Simulation summary

We ran r2SCAN+rVV10 on a short-circuited capacitor of tetragonal P4mm PbTiO$_{3}$(001) with O-terminated IrO$_{2}$(110) electrodes (11 cation planes thick, ending in TiO2, rutile IrO2 strained to fit the film, abrupt single-domain model, planes counted from the interface that the polarization points away from) (remark: not checked against measurements; an electrode reconstructed) and found that its layer-projected DOS at the Fermi energy, cation layer 1 is 0.023 per eV per cation, its layer-projected DOS at the Fermi energy, cation layer 2 is 0.0069 per eV per cation, its layer-projected DOS at the Fermi energy, cation layer 3 is 0.00086 per eV per cation, its layer-projected DOS at the Fermi energy, cation layer 4 is 0.00039 per eV per cation, its layer-projected DOS at the Fermi energy, cation layer 5 is 4.1e-05 per eV per cation and its layer-projected DOS at the Fermi energy, cation layer 6 is 3e-05 per eV per cation.
When a shorted capacitor of wurtzite Al0.67Sc0.33N (0001) between Pt(111) electrodes (8 cation planes thick, ordered alloy with zigzag chains of the rarer cation, fcc Pt strained to fit the film, abrupt single-domain model, polarized from bottom to top, with one added H atom in the bottom electrode, one per 55 Å², neutral cell, planes counted from the interface that the polarization points away from) is calculated with r2SCAN+rVV10 (remark: not checked against measurements), the layer-projected DOS at the Fermi energy, cation layer 1 is 0.020 per eV per cation, the layer-projected DOS at the Fermi energy, cation layer 2 is 0.0028 per eV per cation, the layer-projected DOS at the Fermi energy, cation layer 3 is 0.00034 per eV per cation, the layer-projected DOS at the Fermi energy, cation layer 4 is 0.00010 per eV per cation, the layer-projected DOS at the Fermi energy, cation layer 5 is 0.00035 per eV per cation and the layer-projected DOS at the Fermi energy, cation layer 6 is 0.00076 per eV per cation.
When a wurtzite-phase AlN(0001) film with top and bottom TiC(110) electrodes shorted together (8 cation planes thick, rock-salt TiC strained to fit the film, single domain, planes counted from the interface that the polarization points away from) is calculated with r2SCAN+rVV10 (remark: not checked against measurements; an electrode reconstructed; an interface reacted), the layer-projected DOS at the Fermi energy, cation layer 1 is 0.0060 per eV per cation, the layer-projected DOS at the Fermi energy, cation layer 2 is 0.00032 per eV per cation, the layer-projected DOS at the Fermi energy, cation layer 3 is 3.6e-05 per eV per cation, the layer-projected DOS at the Fermi energy, cation layer 4 is 8.6e-06 per eV per cation, the layer-projected DOS at the Fermi energy, cation layer 5 is 5.6e-05 per eV per cation and the layer-projected DOS at the Fermi energy, cation layer 6 is 0.00034 per eV per cation.
When the short-circuited Rh(110)/Pca2_1-HfO$_{2}$(001)/Rh(110) heterostructure (8 cation planes thick, fcc Rh strained to fit the film, abrupt single-domain model, polarization counted from cubic fluorite, polarized from bottom to top, with one O moved from the film's outermost layer into the electrode at the bottom interface, one per 79 Å², neutral cell, planes counted from the interface that the polarization points away from) is calculated with r2SCAN+rVV10 (remark: not checked against measurements), the layer-projected DOS at the Fermi energy, cation layer 1 is 0.065 per eV per cation, the layer-projected DOS at the Fermi energy, cation layer 2 is 0.0049 per eV per cation, the layer-projected DOS at the Fermi energy, cation layer 3 is 0.00028 per eV per cation, the layer-projected DOS at the Fermi energy, cation layer 4 is 2e-05 per eV per cation, the layer-projected DOS at the Fermi energy, cation layer 5 is 3.6e-05 per eV per cation and the layer-projected DOS at the Fermi energy, cation layer 6 is 0.00043 per eV per cation.
When the short-circuited Ru(0001)/Pca2_1-HfO$_{2}$(111)/Ru(0001) heterostructure (6 cation planes thick, hcp Ru strained to fit the film, abrupt single-domain model, polarization counted from cubic fluorite, polarized from bottom to top, with one O vacancy just under cation plane 2 from the bottom (by its place in the cubic fluorite), on a site that is threefold in the bulk, one per 45 Å², neutral cell, planes counted from the interface that the polarization points away from) is calculated with r2SCAN+rVV10 (remark: not checked against measurements; the defect may be spread over several sites), the layer-projected DOS at the Fermi energy, cation layer 1 is 0.17 per eV per cation, the layer-projected DOS at the Fermi energy, cation layer 2 is 0.0074 per eV per cation, the layer-projected DOS at the Fermi energy, cation layer 3 is 0.00028 per eV per cation, the layer-projected DOS at the Fermi energy, cation layer 4 is 0.00037 per eV per cation, the layer-projected DOS at the Fermi energy, cation layer 5 is 0.0068 per eV per cation and the layer-projected DOS at the Fermi energy, cation layer 6 is 0.14 per eV per cation.
When a capacitor stack at 0 V (film: wurtzite ZnO (0001), both electrodes: N-terminated MoN (0001)) (ferroelectric thickness 8 cation layers, mismatch strain applied to NiAs-type MoN, abrupt junctions, one domain, layer 1 next to the electrode that P points away from) is calculated with r2SCAN+rVV10 (remark: not checked against measurements; an electrode reconstructed), the layer-projected DOS at the Fermi energy, cation layer 1 is 0.25 per eV per cation, the layer-projected DOS at the Fermi energy, cation layer 2 is 0.33 per eV per cation, the layer-projected DOS at the Fermi energy, cation layer 3 is 0.11 per eV per cation, the layer-projected DOS at the Fermi energy, cation layer 4 is 0.050 per eV per cation, the layer-projected DOS at the Fermi energy, cation layer 5 is 0.026 per eV per cation and the layer-projected DOS at the Fermi energy, cation layer 6 is 0.017 per eV per cation.